{"compound": "TiPdIn", "space_group": "P-62m", "method": "PBEsol+DMFT", "largest lasting magnetic moment of any d shell in the paramagnetic regime [Bohr magnetons]": 0.433, "largest instantaneous d-shell magnetic moment [Bohr magnetons]": 1.694, "quasiparticle mass enhancement": 1.466}